Calculated properties

cubic AuCuSi(110) (F-43m) (thickness t = 6.1 Å) was studied in DFT (LDA), where its calculated E_g equals 0.00 eV.
hexagonal Mg3RhPt2In3 (P-62m) was studied in PET-OMat-S (machine-learned potential), where its K_0 equals 87 GPa.
Within HISS, tetragonal manganese(IV) oxide(110) (I4/m) (thickness t = 13.7 Å) (remark: not the ground state) is found to have a calculated E_g of 2.38 eV. Measurements on bulk MnO2 (α, I4/m) find a band gap of 1.3 eV.
Within DFT (r2SCAN), the point defect Va_{Si}[0] (site 1 of 3) in trigonal ordered Ge0.75Si0.25 (P3) (supercell size: 72 atoms) is found to have a mean outward NN displacement Δr around the defect of -0.208 Å and a displacement d_max of the most displaced host atom of 0.226 Å.
The point defect P_{S} (site 3 of 5) in trigonal NbW3S5Te3 (P3m1) (1 out of 15) was studied in vdW-DF2 (remark: doubtful), where its electronic DOS in a window of about ±0.4 eV centered on the Fermi energy equals 0.408 states/eV per atom.
A neutral Sb vacancy in Ag6SnSb (P4/mmm) (32-atom cell) was studied in DFT (r2SCAN), where its electronic DOS in a window of about ±0.4 eV centered on the Fermi energy equals 0.283 states/eV per atom.
Within DD-RSH-CAM, hexagonal ordered InSe0.5S0.5 (P63mc) is found to have a calculated largest gap near E_F of 1.668 eV and a calculated energy of the lowest unoccupied state relative to the highest occupied state of 1.668 eV.
Within DFT (PBEsol), tetragonal W4Mn(100) (I4/m) (thickness t = 10.3 Å) (remark: doubtful) is found to have a net magnetization of 0.21 μ_B/atom.
Within DFT (PBEsol), the point defect C_{Zn} in zinc telluride (1 out of 16) is found to have a ΔE_sub of 5.36 eV.
triclinic U4Si2Ge2O15N (P1) was studied in DFT (PBEsol), where its unit-cell parameter a equals 6.509 Å, its b lattice parameter equals 6.534 Å and its lattice parameter c equals 7.087 Å.
triclinic RuP3(001) (P-1) (thickness t = 10.9 Å) was studied in hybrid DFT (HSE06) (remark: doubtful: it includes the strain energy of another functional's geometry), where its surface energy equals 2.02 J/m2.
L12 UIr3(111) (thickness t = 4.6 Å) was studied in PET-MAD-S 1.6 (machine-learned potential), where its surface energy equals 2.00 J/m2.